Simulation summary

Q: What does vdW-DF-cx give for a nanosheet of WSSe?
A: The E_vac − E_CBM is 4.03 eV.

Task: estimate the DFT-r2SCAN result for Tl on the In site (Tl_{In}) (site 1 of 2) in tetragonal MgRh₄In₃ in I4/mmm, No. 139 (doped with 8.33% thallium).
Answer: near-Fermi-level density of states (DOS, window half-width ≈ 0.4 eV) 0.250 states/eV per atom

Task: estimate the EAM (force field) result for triclinic MoFe₄ in P1̄, No. 2.
Answer: mean atomic volume 12.4 Å^3/atom

Q: What does DFT-r2SCAN give for a (110)-oriented surface of tetragonal Ag₅Cu in P4/mmm, No. 123 (t_film = 4.0 Å)?
A: The surface energy per unit area is 1.09 J/m^2.